SnSi3Ge4 (P3m1, #156), Bi at the Sn position, substitution level 1/4 | GFN1-xTB (tight binding) | density of states within about 0.4 eV of the Fermi level 0.147 states/eV per atom
NbGeSb (P4/nmm, #129), As at the Sb position, substitution level 1/8 | DFT-PBE | density of states within about 0.4 eV of the Fermi level 0.274 states/eV per atom
HfZrN2 (P3m1, #156) | RPBE | density of states within about 0.4 eV of the Fermi level 0.262 states/eV per atom
IrPtSi2(100) slab (Pmn21, #31), 5.3-Å-thick slab | WC | density of states within about 0.4 eV of the Fermi level 0.431 states/eV per atom
Nb2WCN2 (P3m1, #156), neutral C vacancy, 24-atom host supercell | DFT-PBEsol | density of states within about 0.4 eV of the Fermi level 0.358 states/eV per atom
NbSb2 (C2/m), W substituting for Nb, 8.33% W | DFT-PBE | density of states within about 0.4 eV of the Fermi level 0.283 states/eV per atom
In2AlP3 (P-3m1, #164) | DFT-PBEsol | density of states within about 0.4 eV of the Fermi level 0.407 states/eV per atom
GeSi14C (P3m1), Sn substituting for Ge, 1 in 4 | DFT-PBE | density of states within about 0.4 eV of the Fermi level 0.061 states/eV per atom
ScNbS2Se2 (P3m1, #156), Cl at the Se position (next to 3 Sc), 25% Cl-doped | rev-vdW-DF2 (remark: doubtful) | density of states within about 0.4 eV of the Fermi level 0.534 states/eV per atom
1T-TiSe2 | DFT-r2SCAN | density of states within about 0.4 eV of the Fermi level 0.282 states/eV per atom
TiOsP (P31m), neutral He interstitial, 27-atom cell | DFT-r2SCAN | density of states within about 0.4 eV of the Fermi level 0.449 states/eV per atom
A15 Ti3Au, neutral Ti vacancy, 32-atom host supercell | DFT-r2SCAN | density of states within about 0.4 eV of the Fermi level 1.089 states/eV per atom
Si2GeC (P-4m2) | DFT-r2SCAN | density of states within about 0.4 eV of the Fermi level 0.117 states/eV per atom | highest zone-centre vibration of the computed cell 613.9 cm⁻¹
LiPtF6 (R-3), neutral Pt-on-Li antisite, 32-atom cell | DFT-PBEsol | density of states within about 0.4 eV of the Fermi level 0.529 states/eV per atom
VTaAs2Br2, sheet | optB86b-vdW | density of states within about 0.4 eV of the Fermi level 0.660 states/eV per atom | spin polarisation near the Fermi level -9.21 % | largest spin moment on one atom 0.758 μB
ZrTiNO (R3m, #160), Nb at the Ti position, 14.3% Nb-doped | DFT (LDA) | density of states within about 0.4 eV of the Fermi level 0.399 states/eV per atom